{"formula": "near-interface Au_Si in the SiO2/Si(001) system", "case": "3.6 Å from interface 1 on the Si side", "xc": "HSE06", "remark": "one site in one model; one charge is only metastable", "(-1/-2) charge transition level above the Si VBM [eV]": 1.38}
{"formula": "O vacancy with added 2 F near the interface of HfO2/SiO2 on Si(001) (model 2)", "case": "distance from interface 1 0.0 Å, within Si, upper (001) face adjoining SiO2", "xc": "TASK", "remark": "one site in one model; a metastable level in HSE06; the same calculation in HSE06 missed its lab check", "(+2/+1) charge transition level above the Si VBM [eV]": 0.09}
{"formula": "a Si vacancy near the interface of Si4O5N2 on Si(001)", "case": "3.3 Å into the Si from interface 2, at a site bonded to 4 Si", "xc": "r2SCAN", "remark": "one site in one model; one charge is only metastable; includes a wider rearrangement of the stack; the carrier is trapped on other atoms nearby; its rebonding leaves an atom further out short of a bond; not converged with the cell's size; the same calculation in HSE06 missed its lab check", "(+2/+1) charge transition level above the Si VBM [eV]": -0.36}